Simulation summary

formula; space group; system; theory; remark; result
ordered Hf0.5Zr0.5Se2; P-3m1; Sb(Se) center (site 4 of 4), 12.5% Sb doping; rev-vdW-DF2; -; "a-axis length 3.712 Å; length of lattice vector c 25.29 Å; average nearest-neighbor distance at the 3-coordinate dopant site 3.035 Å; per-atom volume change ΔV/V0 0.607 %"
SnGeSTe; R3m; -; PBEsol; -; "a-axis length 4.106 Å; length of lattice vector c 20.47 Å; mass per unit volume 5.852 g cm⁻³; average nearest-neighbor distance ⟨dNN⟩ 2.788 Å; smallest interatomic separation 2.745 Å"
CrFeRh2; Pmmm; -; PBEsol; doubtful; "a-axis length 2.631 Å; length of lattice vector b 3.586 Å; length of lattice vector c 5.291 Å; mass per unit volume 10.43 g cm⁻³; average nearest-neighbor distance ⟨dNN⟩ 2.585 Å; smallest interatomic separation 2.583 Å"
ScCuSTe; Pmm2; Pb(Sc) center, 1 in every 8 substituted; r2SCAN; -; "a-axis length 4.056 Å; length of lattice vector b 4.909 Å; length of lattice vector c 4.535 Å; average nearest-neighbor distance at the 2-coordinate dopant site 2.689 Å; per-atom volume change ΔV/V0 3.873 %"
ordered In0.4Ga0.6As; P1; -; PBEsol; -; "a-axis length 4.122 Å; length of lattice vector b 4.125 Å; length of lattice vector c 17.07 Å"
ordered Ge0.5Si0.5O2; Cc; -; PBE; -; "a-axis length 5.125 Å; length of lattice vector b 8.868 Å; length of lattice vector c 8.514 Å; mass per unit volume 2.828 g cm⁻³; average nearest-neighbor distance ⟨dNN⟩ 1.651 Å; angle between the a and c axes of the conventional cell 91.50 deg"
W2MoS4Se2; -; P(Se) center (next to 2 Mo and 1 W) in a sheet, 1 in every 6 substituted; PBEsol; -; "a-axis length 3.186 Å; length of lattice vector b 16.56 Å; vertical distance between the top and bottom atoms 3.304 Å; average nearest-neighbor distance at the 3-coordinate dopant site 2.418 Å; ΔA_atom/A_atom 0.141 %"
IrCoGeSi; P21; -; PBE; -; "a-axis length 4.643 Å; length of lattice vector b 4.767 Å; length of lattice vector c 4.793 Å; mass per unit volume 11.02 g cm⁻³; average nearest-neighbor distance ⟨dNN⟩ 2.355 Å; angle between the a and c axes of the conventional cell 91.25 deg"